Simulation summary

[r²SCAN] tetragonal Y3Tl2 intermetallic (P4/mbm): magnetization M = 0.0 μB per atom
[GGA-PBE] MgWO4 (Imm2): magnetization M = 0.0 μB per atom
[r2SCAN+rVV10] rhombohedral Th2TeI2 (R-3m): magnetization M = 0.0 μB per atom
[r2SCANh] trigonal Ba2GaNbO6 (barium gallium niobium oxide) (P-3m1): magnetization M = 0.0 μB per atom